When Hf_Ge–P_Ge in α-quartz GeO₂ (P3₁21) (charge 0, spin 1/2, about C1 symmetry, nucleus: Ge with 4 O at 1.73 to 1.75 Å, 3.2 Å from the atom with the most spin) is calculated with r2SCAN on HSE06 geometries (remark: this charge is never the stable one), the ⁷³Ge NQCC (eQV_zz/h) is 11.1 MHz and the site spin magnetisation (Voronoi-cell integration) is 0.017 electrons.